DFT results

Crystal & Space group & System & Method & Result \\
\hline
NbRhPtPd & No. 119 & - & HSEsol & density of states N(E) averaged over approximately E_F ± 0.4 eV 0.454 states/eV per atom \\
SrLaO4 & Cm & (010) surface, 4.1 Å film & r2SCAN & density of states N(E) averaged over approximately E_F ± 0.2 eV 1.188 states/eV per atom \\
MgLaIr2Ge2 & P-3m1 & (10-10) surface, 15.0 Å film & HSE06 & WF 4.61 eV \\
GdIrIn & No. 157 & substitutional Pd impurity at the Ir site (next to 6 Gd and 3 In), 1 out of 9 & HSE12s & density of states N(E) averaged over approximately E_F ± 0.4 eV 0.533 states/eV per atom; spin polarization P close to the Fermi level 11.75 %; net μ_spin per cell 65.09 μ_B; largest local magnetic moment (spin contribution) 7.157 μ_B \\